Calculated properties

thortveitite-type Mn₂As₂O₇ by r2SCAN+U → magnetization M 0.00 Bohr magnetons per atom
NaTlPb2 [P4/mmm] by r2SCAN → theoretical density 9.23 g/cm³, energy above the lowest-energy combination of other phases 16 meV per atom, atomisation energy per atom 2.33 eV/atom, electronic density of states at the Fermi level N(EF) 0.55 per eV per atom